| formula | space group | case | method | remark | result | experiment |
|---|---|---|---|---|---|---|
| EuIn4 | C2/m | - | PBEsol | - | net magnetic moment 1.4 μB/atom | - |
| V4N2PAs | P-6m2 | (11-20) surface, 7.5 Å film | optB88-vdW | doubtful: it includes the strain energy of another functional's geometry | surface energy 1.8 J/m2 | - |
| hexagonal Y6Ga2Al | P-62m, #189 | neutral Y vacancy (12-fold site), 27-atom cell | HISS | - | density of states within about 0.4 eV of the Fermi level 0.894 states/eV per atom | - |
| tetragonal Ca2RhNiGe2 | P-4m2, #115 | Pt substituting for Rh, 1 in 4 | r2SCAN | - | density of states within about 0.4 eV of the Fermi level 0.737 states/eV per atom | - |
| tetragonal K2MgCl2I2 | I4/mmm, #139 | Te substituting for Cl, 1 in 10 | optB86b-vdW | - | net spin moment of the cell 0.999 μB; largest spin moment on one atom 0.367 μB | - |
| cubic K3WS4(001) | I-43m, #217 | 15.2 Å film | WC | - | computed band gap 0.0 eV | - |
| rhombohedral CdZn4Se2Te3(11-20) | R3m, #160 | 4.2 Å film | HSE06 | - | computed smallest direct gap 3.172 eV | - |
| triclinic GeCr2VSe2S4 | P1, #1 | - | PBEsol | - | formation energy -0.6 eV/atom | - |
| monoclinic FrAg2CuSe2 | C2/m, #12 | Pb substituting for Ag, 1 in 8 | PBEsol | doubtful: the moment doesn't fit the electron count, so bands are partly filled on this k-mesh | computed widest gap near the Fermi level 0.645 eV; computed gap between filled and empty levels 0.000 eV | - |
| Cs2K2ZnBi2 | R-3m | - | HSE06 | - | mean electron effective mass 0.21 m_e | - |
| monoclinic RhTeBr | P21/m, #11 | nanosheet, 1 layer | HSE06+D3 | - | mean distance to the nearest neighbour 2.549 Å; height between the outermost atoms 4.940 Å; lattice constant a 3.748 Å; lattice constant b 5.238 Å | - |
| rhombohedral ZnSe | R-3m, #166 | - | r²SCAN+D3(BJ) | - | computed band gap 2.0 eV | ZnSe (zincblende, F-43m): band gap = 2.7 eV (298 K) |